When Pb2ZrTiO6 (space group Pmm2) (-0.75% biaxial strain in the (100) plane) is calculated with SevenNet-0 (machine-learned potential), the volume is 13.9 Å³ per atom.
We ran WC on GaAl3PAs3 (space group Cm) (uniaxial strain ∥ [010]: +0.8%) and found that its volume is 22.4 Å³ per atom.
When Pd8PI (space group P-4) (uniaxial strain ∥ [110]: -1%) is calculated with DFT (PBE), the volume is 16.5 Å³ per atom.
When NbW2 (space group I4/mmm) (under biaxial strain of +0.8% in the (001) plane) is calculated with PET-MAD-S 1.6 (machine-learned potential), the volume is 16.8 Å³ per atom.
When CaBaTi2O6 (space group P4/mmm) is calculated with SevenNet-l3i5+D3(BJ) (machine-learned potential), the volume is 12.2 Å³ per atom.
When RbPtFeF5 (space group Imma) is calculated with PBE+U, the volume is 16.9 Å³ per atom.
We ran MACE-MPA-0 (machine-learned potential) on CuAu-I ordered In0.5Ga0.5As (space group P-4m2) and found that its volume is 26.8 Å³ per atom.
When NaScMn2O6 (space group I-42m) is calculated with MACE-MPA-0 (machine-learned potential) (remark: not the ground state), the volume is 10.4 Å³ per atom.